Computed values

* TiTaMoAl (P4mm, #99): PET-MAD-S 1.6 (machine-learned potential) lowest optical phonon frequency at Γ (imaginary shown as negative) 126.7 cm^-1
* Co6Ga5Al (Cmmm): PET-OMat-S (machine-learned potential) lowest optical phonon frequency at Γ (imaginary shown as negative) 110.6 cm^-1
* Co3Cu (P4/mmm, #123): PET-OMat-S (machine-learned potential) lowest optical phonon frequency at Γ (imaginary shown as negative) 140.1 cm^-1
* FeNi5 (Cmmm, #65): MEAM (force field) lowest optical phonon frequency at Γ (imaginary shown as negative) 170.3 cm^-1
* Pd6CuGa5 (P2/m, #10): GGA-PBEsol lowest optical phonon frequency at Γ (imaginary shown as negative) 29.38 cm^-1
* ScAuIn (P-6m2, #187): GGA-PBEsol lowest optical phonon frequency at Γ (imaginary shown as negative) 58.08 cm^-1
* Ti2Pt3 (Cmcm): MEAM (force field) lowest optical phonon frequency at Γ (imaginary shown as negative) 94.15 cm^-1
* ScZrSnC (P-6m2, #187): PET-OMAD-S (machine-learned potential) lowest optical phonon frequency at Γ (imaginary shown as negative) 55.82 cm^-1
* MgZr3Ti2 (P4/mmm, #123): GGA-PBEsol lowest optical phonon frequency at Γ (imaginary shown as negative) 66.60 cm^-1
* MnFe2Co8Ni (Cmm2): GGA-PBEsol (remark: doubtful) lowest optical phonon frequency at Γ (imaginary shown as negative) 155.9 cm^-1
* WRhPt3Ni (Cmcm, #63): PET-OMat-S (machine-learned potential) lowest optical phonon frequency at Γ (imaginary shown as negative) 56.80 cm^-1
* WPd4Au (Pmmm, #47): EAM (force field) lowest optical phonon frequency at Γ (imaginary shown as negative) 26.16 cm^-1
* RbHgF2Br (P2_1/m, #11): GGA-PBEsol lowest optical phonon frequency at Γ (imaginary shown as negative) 36.89 cm^-1
* Co3PdNi2 (P3m1): MACE-MPA-0 (machine-learned potential) lowest optical phonon frequency at Γ (imaginary shown as negative) 72.93 cm^-1
* Cd2ZnS2Te (Imm2, #44): PET-MAD-S 1.6 (machine-learned potential) lowest optical phonon frequency at Γ (imaginary shown as negative) 45.35 cm^-1
* Ag4CuAl3 (P2/m, #10): GGA-PBEsol lowest optical phonon frequency at Γ (imaginary shown as negative) 58.70 cm^-1